DFT results

Q: What does harmonic transition-state theory on r2SCAN+rVV10//rev-vdW-DF2 give for the dissociation of adsorbed MoOCl<sub>4</sub> into adsorbed MoCl<sub>4</sub> and O on H-precovered Mo(110) (5.3 H atoms per nm²) (lateral cell area: 1.12 nm²) (remark: the same calculation in rev-vdW-DF2 missed its lab check on clean surfaces' barriers; the saddle has no imaginary mode on a rigid slab; may be too fast, as any rise to the separated fragments isn't counted)?
A: The log10 of the reaction probability per collision from the gas (300 °C, if the layer doesn't block it) is 0.0.

Task: estimate the harmonic transition-state theory on r2SCAN+rVV10//rev-vdW-DF2 result for the reaction H2* → 2 H* on Si-terminated tetragonal MoSi2(112) precovered with 16.9 F per nm² (lateral cell area: 1.24 nm²) (remark: the same calculation in rev-vdW-DF2 missed its lab check on clean surfaces' barriers; the barrier may be too high, as the path starts above the reactants' lowest state; the surface itself rearranges; the layer rearranges into a higher form than its reference, and a lower one may exist; may include a further rebuilding of the surface; the saddle is mainly another motion than the bond's breaking).
Answer: log10 of the reaction probability per collision from the gas (300 °C, if the layer doesn't block it) -12.3

Task: estimate the harmonic transition-state theory on rev-vdW-DF2 result for the reaction Ru(EtCp)(dmpd)* → Ru(CH3C(CH)CHC(CH2)CH3)(EtCp)* + H* on Ru(0001) precovered with 1.3 (EtCp) per nm² (1.59 nm² cell, dmpd: 2,4-dimethylpentadienyl) (remark: this method missed its lab check on clean surfaces' barriers; the barrier may be too high, as the path starts above the reactants' lowest state; any barrier to entering the layer is left out; may be too fast, as any rise to the separated fragments isn't counted).
Answer: log10 of the reaction probability per collision from the gas (300 °C, if the layer doesn't block it) -0.1

Task: estimate the harmonic transition-state theory on r2SCAN+rVV10//rev-vdW-DF2 result for the reaction C2H2* → 2 CH* on Rh(111) precovered with 4.0 I per nm² (1.01 nm² cell) (remark: the same calculation in rev-vdW-DF2 missed its lab check on clean surfaces' barriers; any barrier to entering the layer is left out; only an estimate, as no saddle converged; the slab's lower magnetic state isn't used).
Answer: log10 of the reaction probability per collision from the gas (300 °C, if the layer doesn't block it) 0.0

Q: What does harmonic transition-state theory on optB88-vdW//rev-vdW-DF2 give for the reaction Cu(dmap)2* → Cu(dmap)* + dmap* on Al-terminated θ-CuAl2(001) precovered with 3.8 CH3 per nm² (1.83 nm² cell, dmap: 1-dimethylamino-2-propoxide) (remark: the same calculation in rev-vdW-DF2 missed its lab check on clean surfaces' barriers; the saddle has no imaginary mode on a rigid slab; the surface itself rearranges; the layer rearranges into a higher form than its reference, and a lower one may exist; the search may have missed a lower arrangement of the layer; may be too fast, as any rise to the separated fragments isn't counted)?
A: The log10 of the reaction probability per collision from the gas (300 °C, if the layer doesn't block it) is 0.0.

Q: What does harmonic transition-state theory on optB88-vdW//rev-vdW-DF2 give for H<sub>2</sub>O(ads) → OH(ads) + H(ads) on RuAl(100) (Al termination, O precoverage 20.5 nm⁻²) (lateral cell area: 1.07 nm²) (remark: the same calculation in rev-vdW-DF2 missed its lab check on clean surfaces' barriers; the layer has a lower arrangement that the search missed; the barrier may be too high, as the path starts above the reactants' lowest state; the surface itself rearranges; the layer rearranges into a higher form than its reference, and a lower one may exist; may include a further rebuilding of the surface)?
A: The log10 of the reaction probability per collision from the gas (300 °C, if the layer doesn't block it) is -9.8.

Q: What does harmonic transition-state theory on r2SCAN+rVV10//rev-vdW-DF2 give for the loss of one H atom from adsorbed SiH<sub>2</sub>I<sub>2</sub> to the Cu(111) surface, leaving SiHI<sub>2</sub>* and H* (remark: the same calculation in rev-vdW-DF2 missed its lab check on barriers; the barrier may be far too high, as the path may not begin at the reactant's lowest pose; it probably has a faster way to split; only an estimate, as no saddle converged; a reactant or product has no intact minimum)?
A: The log10 of the reaction probability per collision from the gas (300 °C) is 0.0.

Q: What does harmonic transition-state theory on r2SCAN+rVV10//rev-vdW-DF2 give for the reaction Ir(MeCp)(chd)* → Ir(chd)* + (MeCp)* on Ir(111) precovered with 3.7 NH per nm² (1.61 nm² cell, chd: 1,3-cyclohexadiene) (remark: the same calculation in rev-vdW-DF2 missed its lab check on clean surfaces' barriers; the search may have missed a lower arrangement of the layer; any barrier to entering the layer is left out; DFT didn't follow the whole path; may be too fast, as any rise to the separated fragments isn't counted)?
A: The log10 of the reaction probability per collision from the gas (300 °C, if the layer doesn't block it) is -2.8.

Q: What does harmonic transition-state theory on RPBE//rev-vdW-DF2 give for Ni(PF<sub>3</sub>)<sub>4</sub>* → Ni(PF<sub>3</sub>)<sub>3</sub>* + PF<sub>3</sub>* on the Al/Ni-terminated NiAl(110) surface with 12.2 preadsorbed Al atoms/nm² (lateral cell area: 1.64 nm²) (remark: may be too fast, as any rise to the separated fragments isn't counted)?
A: The log10 of the reaction probability per collision from the gas (300 °C) is -20.8.

Q: What does harmonic transition-state theory on RPBE//rev-vdW-DF2 give for the reaction Al(iPr-amd)I2* → Al(iPr-amd)I* + I* on Al/Co-terminated CoAl(110) (iPr-amd: N,N'-diisopropylacetamidinate) (remark: the program warned about an electronic state)?
A: The log10 of the reaction probability per collision from the gas (300 °C) is 0.0.

Task: estimate the harmonic transition-state theory on r2SCAN+rVV10//rev-vdW-DF2 result for splitting of chemisorbed SiH<sub>2</sub>I<sub>2</sub> into adsorbed SiH<sub>2</sub>I and an iodine adatom on Si-terminated NbSi<sub>2</sub>(10-12) (remark: the same calculation in rev-vdW-DF2 missed its lab check on barriers; it probably has a faster way to split).
Answer: log10 of the reaction probability per collision from the gas (300 °C) 0.0

Task: estimate the harmonic transition-state theory on RPBE//rev-vdW-DF2 result for the reaction SiBr3I* → SiBr2I* + Br* on Si-terminated C49-TiSi2(021) (axes a < c < b).
Answer: log10 of the reaction probability per collision from the gas (300 °C) -10.2

Task: estimate the harmonic transition-state theory on RPBE//rev-vdW-DF2 result for the reaction cyclo[CH2CH2CH2CH2CH2CH2]* → cyclo[CH2CH2CH2CH2CH2CH]* + H* on Al-terminated γ-TiAl(110).
Answer: log10 of the reaction probability per collision from the gas (300 °C) -18.6

Task: estimate the harmonic transition-state theory on rev-vdW-DF2 result for AlH(CH<sub>3</sub>)F* → AlH(CH<sub>3</sub>)* + F* on Al/Ir-terminated IrAl(110) (remark: this method missed its lab check on barriers; the saddle has no imaginary mode on a rigid slab).
Answer: log10 of the reaction probability per collision from the gas (300 °C) 0.0